Calculated properties

Hf3Zr3CN5 (space group Pmm2), As substituting for N (site 3 of 5), 1 in 10 by GGA-PBEsol -> density of states within about 0.4 eV of the Fermi energy 0.297 states/eV per atom
Pd7ZnSb2As2 (space group C2/m) by BEEF-vdW -> density of states within about 0.4 eV of the Fermi energy 0.446 states/eV per atom
Fe3S4Tl2 (space group C2/m), neutral Fe_{Tl}, supercell size: 36 atoms by GGA-PBEsol (remark: doubtful) -> density of states within about 0.4 eV of the Fermi energy 0.782 states/eV per atom, near-E_F spin polarization -8.79 %, total spin moment m_s of the cell 5.006 Bohr magnetons, highest spin magnetic moment among all atomic sites 2.175 Bohr magnetons
Fe2MnSi (space group Fm-3m), As_{Fe}, 1/16 substitution by HSE -> density of states within about 0.4 eV of the Fermi energy 0.332 states/eV per atom, near-E_F spin polarization -6.24 %, total spin moment m_s of the cell 59.48 Bohr magnetons, highest spin magnetic moment among all atomic sites 3.421 Bohr magnetons
Hf3Pt4Si4 (space group C2/m), Ga_{Si} (next to 3 Hf and 6 Pt), 1/12 substitution by GGA-PBEsol -> density of states within about 0.4 eV of the Fermi energy 0.332 states/eV per atom
NiPtSi2 (space group Pmn21) by GGA-PBEsol -> density of states within about 0.4 eV of the Fermi energy 0.281 states/eV per atom, Voigt–Reuss–Hill shear modulus 80.47 GPa, aggregate Young's modulus Y (VRH) 211.2 GPa, formation energy referenced to the Pnma phases of NiSi and PtSi 15.35 meV atom⁻¹, polycrystalline Poisson's ratio ν (Hill average) 0.312, longitudinal sound velocity v_l (polycrystalline) 5.551 km/s
Au3Ni2Ti3 (space group P-62m), Hf_{Ti}, 1/9 substitution by TASK (remark: doubtful: the average over energy may be far from the value at the Fermi level itself, and can even change the other way) -> density of states within about 0.4 eV of the Fermi energy 0.672 states/eV per atom
TaZn4Zr5 (space group P4/mmm), neutral V_{Zr} (site 1 of 3), supercell size: 40 atoms by r2SCAN+D3(BJ)-ATM -> density of states within about 0.4 eV of the Fermi energy 0.839 states/eV per atom
Fe2Si (space group P-3m1), Ge_{Si}, 1/12 substitution by HSE -> density of states within about 0.4 eV of the Fermi energy 0.361 states/eV per atom, near-E_F spin polarization -29.55 %, total spin moment m_s of the cell 53.29 Bohr magnetons, highest spin magnetic moment among all atomic sites 2.972 Bohr magnetons
L10 AuCu (space group P4/mmm), Si_{Cu}, 1/16 substitution by HISS -> density of states within about 0.4 eV of the Fermi energy 0.223 states/eV per atom
GaIn8Pt3 (space group Pm-3m), neutral V_{Pt}, supercell size: 24 atoms by optB88-vdW -> density of states within about 0.4 eV of the Fermi energy 0.363 states/eV per atom
C4Hf8N3 (space group C2/m), Nb_{Hf} (next to 4 C and 1 N), 1/16 substitution by r²SCAN -> density of states within about 0.4 eV of the Fermi energy 0.227 states/eV per atom